First-principles data

At the HSE06 hybrid DFT level, RbKAu2SeS (Amm2, #38) shows a calculated band gap of 2.80 eV.
At the SevenNet-0 (machine-learned potential) level, InB4N5 (Imm2) shows a volume of 7.4 Å3/atom.
At the BLYP level, BaAg2SiTeS2Se (Cm, #8) (remark: doubtful: the cell and its end members may not have kept one structure) shows a mixing enthalpy with respect to Cm BaAg2SiS3Se and Cm BaAg2SiTe3Se of 13.62 meV/atom.
At the r2SCAN+rVV10 level, InSnTe (R-3m, #166) shows a wavenumber of the lowest-lying optical phonon at the Brillouin zone centre (negative if imaginary) of 29.69 cm⁻¹.
At the DFT (PBEsol) level, SrBaTi2N4 (P4mm) shows a second-order elastic constant C13 of 71.89 GPa, a second-order elastic constant C33 of 147.0 GPa, a second-order elastic constant C44 of 43.56 GPa, a VRH Poisson's ratio of 0.314, an aggregate compressional wave velocity V_P of 6.009 km s⁻¹ and a polycrystalline transverse sound velocity of 3.132 km s⁻¹.
According to r2SCAN+D3(BJ), NaSbS3 (Cmc2_1, #36) (remark: doubtful: it relaxed to a cell whose proportions differ from the given one's by over 8%) has a wavenumber of the lowest-lying optical phonon at the Brillouin zone centre (negative if imaginary) of 23.24 cm⁻¹.
According to HSE06 hybrid DFT, CdHgVO4 (Cm, #8) has a calculated band gap of 2.60 eV.
According to AM05, Zn5S2SeTe2 (R3m, #160) (remark: doubtful: it includes the strain energy of another functional's geometry) has an E_form of -0.42 eV/atom.
At the HSE06 hybrid DFT level, HfZr2C3 (P3m1, #156) shows a calculated band gap of 0.89 eV.
At the r2SCAN meta-GGA level, Na2CrOCl5 (Cm) (remark: doubtful) shows a harmonic average of the effective mass of holes over crystal directions of 3.111 m₀.
At the DFT (PBEsol) level, BaSrBiI (R3m, #160) shows a m_e* of 0.40 m₀.
According to DFT-LDA, Rb2K2BeAs2 (R-3m) has a calculated band gap of 0.73 eV.
At the DFT (PBEsol) level, Mg2Rh3In (Cmmm) (-1.5% uniaxial strain along [100]) shows a DOS within ~0.2 eV of E_F of 0.406 states/eV per atom, an E_strain of 2.084 meV/atom and an applied uniaxial stress (σ > 0 for tension) of -2.969 GPa.
According to LAK, CdHg3Te4 (I-42m) (at 3 GPa) has a volume of 35.2 Å3/atom.
At the r2SCAN meta-GGA level, Sc2SnSe4 (C2/m, #12) shows a calculated band gap of 0.37 eV.
According to r2SCAN meta-GGA, Be4Te3O (P-43m, #215) has a volume of 17.7 Å3/atom.
According to DFT (PBEsol), YScCu (I4mm, #107) (same cell size and shape as YScAg) has a DOS within ~0.2 eV of E_F of 1.408 states/eV per atom, a mean magnitude of the group velocity on the Fermi surface of 1.713 10⁵ m/s, a spin polarization ratio near the Fermi energy of 5.38 %, a largest local magnetic moment (spin contribution) of 0.069 μB, a directionally averaged bare plasma frequency of 2.663 eV and an unscreened plasma energy in the basal plane of 2.990 eV.
At the r2SCAN meta-GGA level, MnGa (P2_13, #198) shows a volume of 14.5 Å3/atom.
At the HSE06 hybrid DFT level, Cd4Zn2STe5 (P3m1) shows a volume of 31.6 Å3/atom.
According to HSEsol, GaCu3 (Pm-3m, #221) has a calculated band gap of 0.00 eV.
At the r2SCAN meta-GGA level, MoPt2Au (P4/mmm, #123) (same cell size and shape as MoPt2Cu) shows a wavenumber of the lowest-lying optical phonon at the Brillouin zone centre (negative if imaginary) of 103.4 cm⁻¹.
According to DFT (PBEsol), Ba2Zn4AlGaCd2 (Amm2, #38) has a DOS within ~0.2 eV of E_F of 0.492 states/eV per atom, a modulus of rigidity (Hill average) of 24.46 GPa, a Young's modulus E in the Hill approximation of 63.11 GPa, a VRH Poisson's ratio of 0.290, an aggregate compressional wave velocity V_P of 3.644 km s⁻¹ and a polycrystalline transverse sound velocity of 1.982 km s⁻¹.
According to DFT (PBEsol), Ag3In2 (P-3m1, #164) has a wavenumber of the lowest-lying optical phonon at the Brillouin zone centre (negative if imaginary) of 57.46 cm⁻¹.
According to DFT (PBEsol), ZrSi2C3 (Imm2, #44) has a modulus of rigidity (Hill average) of 58.16 GPa, a Young's modulus E in the Hill approximation of 158.1 GPa, a VRH Poisson's ratio of 0.359, an aggregate compressional wave velocity V_P of 7.916 km s⁻¹ and a polycrystalline transverse sound velocity of 3.713 km s⁻¹.